Calculated properties

orthorhombic Mg3CuGa2 (No. 72)
functional: r2SCAN
reflection dip wavelength λ_dip: 720 nm
reflectance at the local minimum of the reflection spectrum: 64 %

CsMoBr6 (C2/c)
functional: r²SCAN+U+rVV10
effective valence band density of states (300 K): 6.9e+19 cm⁻³
splitting between the top valence band and the next same-spin band: 0.03 eV
energy distance to the opposite-spin VBM: 0.24 eV

Ta2Co2Pd (P4/mbm)
functional: r2SCAN
elastic constant C11: 354 GPa
elastic constant C12: 151 GPa
elastic constant C13: 158 GPa
elastic constant C33: 365 GPa
elastic constant C44: 111 GPa
elastic constant C66: 123 GPa

orthorhombic Rb2LiGeBr5 (No. 36)
functional: r²SCAN+rVV10
average Bader volume of Rb: 27.9 Å3
average Bader volume of Li: 3.9 Å3
average Bader volume of Ge: 18.4 Å3
average Bader volume of Br: 40.9 Å3

tetragonal Hf2FeRu (No. 123)
functional: r2SCAN
ε1 at 633 nm: 11
ε2 at 633 nm: 19

tetragonal Rb2AuPuO6 (No. 139)
functional: r2SCAN
volume: 16 Å^3/atom

HgCd2O3 (R-3m)
functional: r²SCAN+SOC
r2SCAN Eg w/ SOC: 0.46 eV

monoclinic Cu2PuO2(PO4)2 (No. 12)
functional: r²SCAN+U
magnetic moment: 0.0 Bohr magnetons per atom